Calculated properties

ωB97M-V on a saddle from the learned potential OrbMol-v2 gives the homogeneous gas reaction IrH(CO)<sub>4</sub> + SiCl<sub>2</sub> → Ir(SiHCl<sub>2</sub>)(CO)<sub>4</sub> (bond insertion) (remark: not checked against measurements; DFT didn't confirm this saddle) an electronic energy change from the separated reactants to the transition structure on the singlet potential energy surface of 117.2 kJ/mol. r2SCAN-D4 on a saddle from the learned potential OrbMol-v2 gives the gas-phase oxidative addition MoCp2 + N2H4 → Mo(NH2)2Cp2 (remark: not checked against measurements; DFT didn't confirm this saddle) an electronic energy change from the separated reactants to the transition structure on the singlet potential energy surface of 130.2 kJ/mol and an electronic energy of the transition state with respect to the separated reactants, triplet pathway of 151.7 kJ/mol. r2SCAN-D4 on a saddle from the learned potential OrbMol-v2 gives F + SiH<sub>3</sub>N(CH<sub>3</sub>)<sub>2</sub> → HF + SiH<sub>2</sub>N(CH<sub>3</sub>)<sub>2</sub> (abstraction, gas phase) (remark: not checked against measurements; DFT didn't confirm this saddle) a doublet transition-state energy without ZPE, relative to the free reactants of -0.3 kJ/mol. PW6B95-D3(BJ) on a saddle from the learned potential OrbMol-v2 gives the gas-phase ligand exchange TiCpCl3 + AlH3 → TiHCl3 + AlH2Cp (remark: not checked against measurements; DFT didn't confirm this saddle) a saddle-point electronic energy relative to the reactant asymptote on the singlet PES (step 2 of 2) of -9.4 kJ/mol. PW6B95-D3(BJ) on a saddle from the learned potential OrbMol-v2 gives the gas-phase oxidative addition of GeH<sub>4</sub> to Ru(CH<sub>2</sub>CHCHCH<sub>2</sub>)(CO)<sub>2</sub> to form RuH(CH<sub>2</sub>CHCHCH<sub>2</sub>)(GeH<sub>3</sub>)(CO)<sub>2</sub> (remark: not checked against measurements; DFT didn't confirm this saddle) an electronic energy change from the separated reactants to the transition structure on the singlet potential energy surface of 39.5 kJ/mol. PW6B95-D3(BJ) on a saddle from the learned potential OrbMol-v2 predicts that Br + GeH<sub>4</sub> → HBr + GeH<sub>3</sub> (abstraction, gas phase) (remark: not checked against measurements; DFT didn't confirm this saddle) has a doublet transition-state energy without ZPE, relative to the free reactants of -27.2 kJ/mol. r2SCAN-D4 on a saddle from the learned potential OrbMol-v2 gives the vapor-phase conversion of MoBr<sub>4</sub> and BCl<sub>3</sub> into MoBr<sub>3</sub>Cl and BBrCl<sub>2</sub> by exchange of ligands (remark: not checked against measurements; DFT didn't confirm this saddle) an electronic energy of the transition state for step 1 of 2 with respect to the separated reactants, triplet pathway of 9.6 kJ/mol.